Calculated properties

Formula  Symmetry  Theory  Calculated band-gap energy [eV]
Al3 B2 P5  R3m, rhombohedral  vdW-DF2  1.27